First-principles data

## 4H-SiC, interstitial rhodium, total spin moment of 1 μB in the +2 charge state and 2 μB in the +1 charge state
HISS results
remark: the spin is unsure; such values missed their lab check
emission bandwidth at 0 K for electron capture by a center of charge +2: 0.39 eV

## monoclinic HfO2 (P21/c, No. 14), complex formed by carbon replacing oxygen and interstitial hydrogen, O site, CN = 3 (Hf), d_avg = 2.08 Å, M = 0 μB (q = +3), 1 μB (q = +2), metastable at q = +2
DD-r2SCAN results
remark: it has rearranged away from the named sites; one charge is never the lowest (negative U); the host also self-traps holes; such values missed their lab check
emission bandwidth at 0 K for hole capture by a center of charge +2: 0.52 eV

## Si, silver at a substitutional site, total spin moment of 1 μB in the 0 charge state and 2 μB in the -1 charge state
r2SCAN results
remark: the spin is unsure; such values missed their lab check
emission bandwidth at 0 K for electron capture by a center of charge 0: 0.05 eV
emission bandwidth at 0 K for hole capture by a center of charge -1: 0.06 eV

## β-Si3N4 (P63/m, No. 176), niobium replacing silicon, total spin moment of 1 μB in the 0 charge state and 2 μB in the -1 charge state
HISS results
remark: such values missed their lab check
emission bandwidth at 0 K for electron capture by a center of charge 0: 0.54 eV
emission bandwidth at 0 K for hole capture by a center of charge -1: 0.54 eV

## α-Al2O3, interstitial gold, total spin moment of 1 μB in the +2 charge state and 0 μB in the +1 charge state
DD-r2SCAN results
remark: the same atoms are lower as another defect; it has rearranged away from the named sites; such values missed their lab check
emission bandwidth at 0 K for electron capture by a center of charge +2: 0.62 eV
emission bandwidth at 0 K for hole capture by a center of charge +1: 0.55 eV

## monoclinic ZrO2 (P21/c, No. 14), rhenium replacing zirconium, total spin moment of 1 μB in the -4 charge state and 0 μB in the -5 charge state
DD-r2SCAN results
remark: one charge is never the lowest (negative U); the host also self-traps holes; such values missed their lab check
emission bandwidth at 0 K for hole capture by a center of charge -5: 0.49 eV

## GaN, interstitial hydrogen, total spin moment of 1 μB in the 0 charge state and 0 μB in the -1 charge state
r2SCAN results
remark: one charge is never the lowest (negative U); such values missed their lab check
emission bandwidth at 0 K for hole capture by a center of charge -1: 0.41 eV

## monoclinic Ga2O3, carbon replacing oxygen, O site with 3 Ga ligands, mean bond length 1.87 Å, net spin moment 0 μB when the charge is 0 and 1 μB when it is -1
r2SCAN results
remark: one vibration describes it poorly; the host also self-traps holes; such values missed their lab check
emission bandwidth at 0 K for hole capture by a center of charge -1: 0.41 eV

## alpha-quartz SiO2 (P3221, No. 154), complex formed by arsenic replacing silicon and an oxygen vacancy, overall spin moment 1 μB when the defect charge is +2, 0 μB when it is +1, metastable arrangement when it is +2
HISS results
remark: such values missed their lab check
emission bandwidth at 0 K for electron capture by a center of charge +2: 0.71 eV